According to DFT-HSE06, C on N's site next to C on N's site in Si2N2O [Cmc21] (charge 0, spin 1, about C1 symmetry, nucleus: N with 3 Si at 1.72 to 1.73 Å, 2.83 Å from the atom with the most spin) has a ¹⁴N Fermi contact hyperfine constant of 3.77 MHz, a ¹⁴N anisotropic hyperfine constant b (A∥ = a + 2b) of 0.81 MHz, an e²Qq/h (¹⁴N) of -2.15 MHz, a quadrupolar asymmetry parameter ηQ of 0.10, a spin density integrated over the atom's Voronoi cell of 0.030 electrons and a s-projected spin magnetization within the atom's PAW sphere of 0.003 electrons. At the r2SCAN on HSE06 geometries level, a Zn atom occupying an Al lattice site adjacent to a Mg atom occupying an Al lattice site in wurtzite AlN [#186] (charge -1, spin 1/2, about Cs symmetry, nucleus: N with 3 Al at 1.85 to 1.86 Å and 1 Mg at 2.07 Å, 3.15 Å from the atom with the most spin) (remark: in a test radical the isotropic part was over 25% off the all-electron value) shows a ¹⁴N Fermi contact hyperfine constant of 5.19 MHz and a ¹⁴N anisotropic hyperfine constant b (A∥ = a + 2b) of 3.58 MHz. At the DFT-HSE06 level, a Si atom occupying an Al lattice site adjacent to a N atom occupying an O lattice site in alpha-Al₂O₃ [#167] (charge +1, spin 1/2, about C1 symmetry, nucleus: N with 1 Si at 1.80 Å and 3 Al at 1.93 to 2.16 Å, part of the defect and with the most spin) shows a ¹⁴N Fermi contact hyperfine constant of 22.7 MHz, a ¹⁴N anisotropic hyperfine constant b (A∥ = a + 2b) of 38.8 MHz, an e²Qq/h (¹⁴N) of 5.66 MHz, a quadrupolar asymmetry parameter ηQ of 0.40, a spin density integrated over the atom's Voronoi cell of 0.817 electrons and a s-projected spin magnetization within the atom's PAW sphere of 0.019 electrons. At the DD-PBE0 on HSE06 geometries level, B on Si's site next to Hf on Si's site in beta-Si3N4 [P63/m] (charge 0, spin 1/2, about Cs symmetry, nucleus: N with 3 Si at 1.75 to 1.76 Å, 2.82 Å from the atom with the most spin, mean of 2 alike) shows a ¹⁴N Fermi contact hyperfine constant of 6.20 MHz, a ¹⁴N anisotropic hyperfine constant b (A∥ = a + 2b) of 4.48 MHz, an e²Qq/h (¹⁴N) of -1.39 MHz and a spin density integrated over the atom's Voronoi cell of 0.077 electrons. At the DFT-HSE06 level, a S atom occupying a N lattice site adjacent to a Fe atom occupying a Ga lattice site in hexagonal GaN (charge 0, spin 2, about Cs symmetry, nucleus: N with 4 Ga at 1.96 to 1.97 Å, 2.8 Å from the atom with the most spin) shows a ¹⁴N Fermi contact hyperfine constant of 3.12 MHz, a ¹⁴N anisotropic hyperfine constant b (A∥ = a + 2b) of 0.44 MHz, an e²Qq/h (¹⁴N) of 0.15 MHz, a quadrupolar asymmetry parameter ηQ of 0.67, a spin density integrated over the atom's Voronoi cell of 0.026 electrons and a s-projected spin magnetization within the atom's PAW sphere of 0.004 electrons. According to r2SCAN on HSE06 geometries, a H interstitial adjacent to an O atom occupying a N lattice site in hexagonal BN (at the measured lattice, charge +1, spin 1/2, about Cs symmetry, nucleus: N with 3 B at 1.44 to 1.46 Å, 2.16 Å from the atom with the most spin, mean of 2 alike) (remark: in a test radical the isotropic part was over 25% off the all-electron value) has a ¹⁴N Fermi contact hyperfine constant of 15.6 MHz and a ¹⁴N anisotropic hyperfine constant b (A∥ = a + 2b) of 7.80 MHz. According to r2SCAN on HSE06 geometries, a N atom occupying an O lattice site adjacent to a Ge atom occupying an Y lattice site in cubic Y₂O₃ (charge +1, spin 1/2, on the Y site with 6 O at a mean 2.28 Å, about C1 symmetry, nucleus: N with 1 Ge at 1.86 Å and 3 Y at 2.54 to 2.64 Å, part of the defect and with the most spin) (remark: in a test radical the isotropic part was over 25% off the all-electron value) has a ¹⁴N Fermi contact hyperfine constant of 47.9 MHz and a ¹⁴N anisotropic hyperfine constant b (A∥ = a + 2b) of 37.8 MHz. According to r2SCAN on HSE06 geometries, N on O's site next to Sc on Hf's site in HfO2 [Pca21] (charge +3, spin 1/2, on the O site with 3 Hf at a mean 2.10 Å, about C1 symmetry, nucleus: N with 2 O at 1.34 to 1.35 Å, 1 Sc at 2.29 Å and 1 Hf at 2.30 Å, part of the defect and with the most spin) (remark: the electron may be partly the host's own; in a test radical the isotropic part was over 25% off the all-electron value) has a ¹⁴N Fermi contact hyperfine constant of 45.1 MHz and a ¹⁴N anisotropic hyperfine constant b (A∥ = a + 2b) of 34.5 MHz.